* amorphous Al2O3 on amorphous InGaZnO4, Al atom (bonded to 3 O at 1.75 to 1.77 Å and 1 N at 1.88 Å; bonded to the added N; 1.8 Å into the amorphous Al2O3 from the interface) at an O vacancy with 2 N in place of 2 O beside it (charge +3; spin moment 1 μB; 0.5 Å into the amorphous Al2O3 from the interface) in a stack: r2SCAN ΔSCF on HSE06 geometries (remark: atoms' shifts narrowly missed their lab check; one small model of the interface; the mean of any spin-split line; includes a wider rearrangement of the stack; an unsure alignment; atoms move off their sites; the frozen core made Al's shifts 12% off in test molecules) core-level Al 2p binding-energy shift (relative to the mean line inside the amorphous Al2O3 without the defect) 0.56 eV
* α-cristobalite SiO2(101) with 4.9 single silanols per nm², band of the symmetric Si-Cl stretch of Cl bonded to Si (mixed with the skeletal bend at Si bonded to C, two Cl and O; one mode per cell) at the reacting site after the step O-H* + Si(nPr)Cl3 → O-Si(nPr)Cl2* + HCl, 1.6 nm² cell: rev-vdW-DF2 (remark: not checked against measurements; the product may have lower forms; less sure, as it couples to atoms that were held) infrared intensity (per cell, field normal to the surface) 7.2 km/mol
* clean (010) surface of β-Ga₂O₃, C atom (in CHO2; bonded to H and 2 O) of reacted HCOOH (split into CHO2 (on Ga) and H (on O)), surface concentration Γ = 0.73 nm⁻²: r2SCAN on r2SCAN+rVV10 geometries (remark: the surface is metastable, as it has a lower form; other products may be lower; less sure, as electrons probably drifted into a level that the hole pulls down) Bader charge of C (with the core hole, counting its charge) 0.53 e, adsorbate's gain of Bader electrons with the core hole (which overstates the charge transfer) 0.43
* elementary step SiH₃CH₃* + * → SiH₂CH₃* + H* on Mo₅Si₃(110) with Si termination: harmonic transition-state theory on optB88-vdW//rev-vdW-DF2 (remark: the same calculation in rev-vdW-DF2 missed its lab check on barriers; the barrier may be too low, as DFT didn't follow the whole path; it probably has a faster way to split) log10 of the forward rate constant in s⁻¹ (200 °C) 12.7, log10 of the forward rate constant in s⁻¹ (300 °C) 12.7, log10 of the forward rate constant in s⁻¹ (400 °C) 12.7, log10 of the backward rate constant in s⁻¹ (300 °C, per site at unit coverages) 6.3, log10 of the reaction probability per collision from the gas (300 °C) 0.0
* thermal ALD of Ni on Ni(111) from Ni(Me-amd)2, then SiH4, doses: 10 Pa for 2 s then 100 Pa for 10 s, with 5 s purges, Me-amd: N,N'-dimethylacetamidinate: a mean-field microkinetic model on rev-vdW-DF2 (worse than guessing on published processes) (remark: this model missed its lab check; the model has no sink for the precursor's carbon, so any that stays limits growth; no growth of Ni, with solid Si favoured; that may be false, as this functional puts deposition too far uphill) net Ni growth per cycle (100 °C) 0.00 atoms/nm², net Ni growth per cycle (200 °C) 0.00 atoms/nm², net Ni growth per cycle (300 °C) 0.00 atoms/nm², net Ni growth per cycle (400 °C) 0.00 atoms/nm²
* reactant complex of the gas-phase ligand exchange Ir(acac)3 + BH3 → IrH(acac)2 + BH2OC(CH3)(CHC(CH3)(O)), singlet; acac: acetylacetonate: ωB97X-D3(BJ) Ir-O distance (bond that the reaction breaks) 2.03 Å, Ir-O Mayer bond order (bond that the reaction breaks) 0.89, B-H distance (bond that the reaction breaks) 1.20 Å, B-H Mayer bond order (bond that the reaction breaks) 0.94, Ir-H distance (bond that the reaction forms) 3.06 Å, Ir-H Mayer bond order (bond that the reaction forms) 0.00
* monoclinic hafnium(IV) oxide (P2₁/c), complex formed by a S atom occupying an O lattice site and a Nb atom occupying a Hf lattice site, ground-state configuration in each charge state: DFT (r2SCAN) (remark: not checked against measurements) relaxation volume (charge -1, Fermi level at the valence band top) 5.3 Å³, relaxation volume (charge -1, Fermi level at the conduction band bottom) 4.5 Å³
* diamond cubic Si (Fd-3m), Te on Si's site next to interstitial O, net spin 0 μB at charge +2 and 1 μB at charge +1: DD-r2SCAN mass-weighted displacement ΔQ between the charge states (+2/+1) 0.78 amu^½ Å, largest displacement of an atom between the charge states (+2/+1) 0.09 Å
* excess fluorine atom in a-Ta₅₀Si₂₀N₃₀, 1 cell, minimum-energy site, neighbor distances d(Ta) = 2.14, 2.17, 2.20 Å, excl. ZPE: DFT (r2SCAN) (remark: not checked against measurements; the glass itself settled at a site, which makes this unsure; a most stable site has a host atom moved to another place, and a lower one may have been missed; a learned potential made the glass) solution energy at the most stable site (per atom, from F2 gas) -3.34 eV
* a bilayer of GaSe-type GaInSe2 (Se-Ga-In-Se from the bottom) on ZrSe2 midway between AbC AccA and AbC BaaB stacking, sites lettered from the bottom, anions in capitals, strained to a common lattice: HSE06-D3(BJ) on r2SCAN+rVV10 geometries (remark: not checked against measurements; sensitive to the layer spacing, which this method didn't relax) energy relative to AbC AccA stacking 30.72 meV per unit cell
* bare (110)-oriented molybdenum surface, surface Mo atom (bonded to H and 10 Mo, and to Si of the adsorbate; level with the adsorbate-free surface's top heavy atom; one of 3 alike) beside reacted SiH3(NMe2) (split into C2H6NSi (on Mo) and 3 × H (on Mo)), surface concentration Γ = 0.89 nm⁻²: r2SCAN ΔSCF on r2SCAN+rVV10 geometries (remark: its lab check passed, but had no case like this; other products may be lower) core-level Mo 3d5/2 binding energy (from the Fermi level, calibrated to one measured line) 227.66 eV, core-level Mo 3d5/2 binding-energy shift (relative to the substrate's own line) -0.24 eV, initial-state part of the Mo 3d5/2 shift (relative to the substrate's own line) -0.22 eV, final-state (screening) part of the Mo 3d5/2 shift (relative to the substrate's own line) -0.02 eV
* the reaction Ti(NH2)CpCl3* → Ti(HCl)Cp(NH)Cl2* on N/Ti-terminated TiN(100): harmonic transition-state theory on rev-vdW-DF2 (remark: this method missed its lab check on barriers; a bond is so stretched that an adsorbate may be little more than its pieces; no saddle, and the path may rise further) log10 of the backward rate constant in s⁻¹ (300 °C) 6.8
* sphalerite-type ZnS(110) with a 2:1 mix of molecular and dissociated (SH + H) H₂S, totaling one molecule per surface Zn, loss peak (mostly the scissor of SH2 bonded to Zn; the lower in wavenumber of 2 such) in the infrared difference spectrum (after less before, reacting groups only, field normal to the surface, 20 cm-1 line width) of the step S-H* + MoO2Cl2 → S-MoO2Cl* + HCl, slab model with a cell area of 1.2 nm²: r2SCAN+rVV10 (remark: not checked against measurements; the product may have lower forms) infrared intensity lost (per cell, as that of one line of the same height) 1.9 km/mol
* c-diindium trioxide, complex formed by an In vacancy defect and a N atom occupying an O lattice site, at the In site with 6 O neighbors (average distance 2.19 Å), spin moment 1 μB in the +3 charge state and 0 μB in the +2 charge state: HISS (remark: it has rearranged away from the named sites; one charge is never the lowest (negative U); the same atoms are lower as another defect; such values missed their lab check) relaxation energy (charge +3, from the geometry of charge +2) 1.18 eV, Huang Rhys factor (charge +3, from the geometry of charge +2) 37, effective phonon energy (charge +3, along the +3/+2 configuration coordinate) 28 meV, relaxation energy (charge +2, from the geometry of charge +3) 1.25 eV, Huang Rhys factor (charge +2, from the geometry of charge +3) 36, effective phonon energy (charge +2, along the +3/+2 configuration coordinate) 31 meV
* near-interface oxygen interstitial in a-Al₂O₃/bixbyite-In₂O₃(001), d = 2.7 Å from interface 2 (a-Al₂O₃ side), Al_1In_1O_1 neighbour shell at q = +2, Al_2In_2 at q = -2: HISS (remark: one site in one model; a metastable level in HSE06; not converged with the cell's size; its depth differs with its charge; the same calculation in HSE06 missed its lab check) transition level above valence band of bixbyite In2O3 (+2/+1) 1.96 eV
* bare (111)-oriented palladium surface, ordered monolayer of the carboxylic acid C5H10O2 (R-COOH → RCOO* + ½ H2, R = butyl): r2SCAN+rVV10 on rev-vdW-DF2 geometries (remark: this kind of calculation missed its lab check; r2SCAN+rVV10's magnetism here may be an artefact) packing density with the lowest energy per molecule (out of 3.81, 4.36 and 5.09) 3.81 molecules/nm²